When the (110) surface of Sr2MgWO6 [I4/m] is calculated with r²SCAN, the surface energy is 1.32 J/m2.
We ran r²SCAN on the TiMo5HTe8(10-12) surface [P31] and found that its surface energy is 0.43 J/m2.
When the SrSnSe2(101) surface [C2/m] is calculated with r²SCAN+rVV10, the surface energy is 0.36 J/m2.
When the KXe34F(21-30) surface [P-6m2] is calculated with r²SCAN+rVV10, the surface energy is 0.06 J/m2.
We ran r²SCAN on the Sr2La2Mg2TaSbO12(11-1) surface [P21] (remark: may be polar) and found that its surface energy is 1.52 J/m2.
When the LaThB4C2(012) surface [Pbam] is calculated with r²SCAN, the surface energy is 1.68 J/m2.
We ran r²SCAN on the clinopyroxene NaTiSi2O6(100) surface (remark: perhaps lowered by a distortion) and found that its surface energy is 1.10 J/m2.
We ran r²SCAN+rVV10 on the (41-50) surface of SnGe6 [R-3] and found that its surface energy is 1.16 J/m2.
When the wolframite-type MgMoO4(111) surface is calculated with r²SCAN+rVV10, the surface energy is 0.95 J/m2.
When the Ca2Ag17(10-11) surface [R-3m] is calculated with r²SCAN, the surface energy is 0.89 J/m2.
We ran r²SCAN on the Na2ZnF4(310) surface [Fd-3m] and found that its surface energy is 0.54 J/m2.
When the (10-11) surface of VO2F [P3121] is calculated with r²SCAN+U, the surface energy is 0.32 J/m2.
We ran r²SCAN on the Sr23HgZr4O32(001) surface [Cmmm] and found that its surface energy is 0.65 J/m2.
We ran r²SCAN on the Na2Ir2O7(100) surface [I41md] and found that its surface energy is 0.97 J/m2.
When the Y2RuRh(211) surface [Fm-3m] is calculated with r²SCAN, the surface energy is 1.74 J/m2.
When the Cs11TlBi4O12(11-20) surface [R3] is calculated with r²SCAN (remark: may be polar), the surface energy is 0.33 J/m2.